Calculations on chalcopyrite zinc tin antimonide (under uniaxial strain of +1.6% in the [001] direction) with GGA-PBEsol yield an average strain perpendicular to the loading direction of -0.531 %.
Calculations on Pb$_{2}$Co$_{2}$RuMn [P$\bar{3}$m1, no. 164] (under uniaxial strain of +1.5% in the [1$\bar{1}$00] direction) with GGA-PBE yield an average strain perpendicular to the loading direction of -0.557 %.
Calculations on Ga$_{5}$P$_{2}$As$_{3}$ [R3m, no. 160] (under uniaxial strain of +2.25% in the [11$\bar{2}$0] direction) with GGA-PBEsol yield an average strain perpendicular to the loading direction of -0.520 %.
Calculations on Ge$_{2}$VSbTe$_{5}$ [P3m1, no. 156] (under uniaxial strain of +1% in the [11$\bar{2}$0] direction) with rev-vdW-DF2 yield an average strain perpendicular to the loading direction of -0.295 %.
Calculations on ZnCd$_{2}$Cl$_{6}$ [P$\bar{3}$m1, no. 164] (under uniaxial strain of +1.5% in the [11$\bar{2}$0] direction) with r²SCAN+D3(BJ) yield an average strain perpendicular to the loading direction of -0.491 %.
Calculations on TiSiC2 [P3m1] (-2% uniaxial strain along [0001]) with GGA-PBE yield an average strain perpendicular to the loading direction of 0.504 %.
With GGA-PBE, we obtain for Al$_{3}$Zr$_{3}$C$_{5}$ [P6$_{3}$/mmc, no. 194] (under uniaxial strain of -1.5% in the [1$\bar{1}$00] direction) an average strain perpendicular to the loading direction of 0.326 %.
With GGA-PBEsol, we obtain for Mo$_{3}$NbC$_{2}$N$_{2}$ [P3m1, no. 156] (under uniaxial strain of +0.8% in the [11$\bar{2}$0] direction) an average strain perpendicular to the loading direction of -0.172 %.
With GGA-PBEsol, we obtain for CoFeSi$_{4}$ [R$\bar{3}$m, no. 166] (under uniaxial strain of +2.4% in the [1$\bar{1}$00] direction) an average strain perpendicular to the loading direction of -0.867 %.
Calculations on Co$_{9}$Fe [P$\bar{6}$m2, no. 187] (under uniaxial strain of +1.5% in the [1$\bar{1}$00] direction) with GGA-PBE yield an average strain perpendicular to the loading direction of -0.464 %.
Calculations on GeSi$_{7}$C$_{8}$ [P3m1, no. 156] (under uniaxial strain of -0.75% in the [0001] direction) with GGA-PBE yield an average strain perpendicular to the loading direction of 0.068 %.
With rev-vdW-DF2, we obtain for WTaSe$_{3}$Te [P3m1, no. 156] (under uniaxial strain of -1% in the [1$\bar{1}$00] direction) an average strain perpendicular to the loading direction of 0.218 %.